When Sn_5/β-Si3N4(10-10) with surface NH2 and NH densities of 4.5 and 4.5 nm⁻², respectively (minimum-energy configuration found, non-reacted with the surface) is calculated with rev-vdW-DF2 (remark: the same calculation in r2SCAN+rVV10 missed its lab check; the program warned about an electronic state), the binding energy per atom against free atoms (positive if bound) is 2.74 eV.
We ran rev-vdW-DF2 on Ni_5 on hydroxylated monoclinic HfO2(-111) (2.3 terminal, 2.3 bridging OH per nm²) (minimum-energy configuration found, non-reacted with the surface) (remark: the same calculation in r2SCAN+rVV10 missed its lab check; the program warned about an electronic state) and found that its binding energy per atom against free atoms (positive if bound) is 3.26 eV.
We ran r²SCAN+rVV10 on an adsorbed Sn3 cluster on an α-cristobalite SiO2(101) slab with areal densities of 2.4 nm⁻² for OSi(CH3)3 and 2.4 nm⁻² for OH (minimum-energy configuration found, non-reacted with the surface) (remark: this method missed its lab check; may include a change of the surface itself; an atom lies within the surface) and found that its binding energy per atom against free atoms (positive if bound) is 2.00 eV.
We ran DFT-PBEsol on a 4-atom Nb nanocluster on the CH3-capped Si(111) surface, one CH3 per top Si atom (minimum-energy configuration found, non-reacted with the surface) (remark: the same calculation in r2SCAN+rVV10 missed its lab check; rests on an intact structure that is metastable against reacting with the surface; the program warned about an electronic state) and found that its binding energy per atom against free atoms (positive if bound) is 4.23 eV.
When a 5-atom Sn cluster on Ru(0001), with a full layer of H in fcc hollows (lowest form found, unreacted with the surface) is calculated with r²SCAN+rVV10 (remark: this method missed its lab check), the binding energy per atom against free atoms (positive if bound) is 3.62 eV and the energy to split into adsorbed clusters of 3 and 2 atoms is -0.08 eV.